Simulation summary

1. antiperovskite AlSc₃C (100) surface, outermost layer Sc₂C, subsurface ScAl: DFT (r2SCAN) workfunction 3.36 eV
2. Ni₂TbB₂C (001) surface (I4/mmm), outermost layer TbC, subsurface B: DFT (r2SCAN) workfunction 2.86 eV
3. Mg₃SeS₂ (Immm), S self-interstitial (Sᵢ), in the growth that favours it most: r²SCAN with HSE06 band edges formation energy (charge +2, Fermi level at VBM) 1.83 eV, formation energy (charge +1, Fermi level at VBM) 1.80 eV, formation energy (charge 0, Fermi level at VBM) 2.42 eV, formation energy (charge -1, Fermi level at VBM) 6.52 eV
4. Mg₂Ag₂SeO₆ (010) surface (C2/m), outermost layer AgMg, subsurface 2 O, from the bulk band edges: DFT (r2SCAN) ionization potential 4.32 eV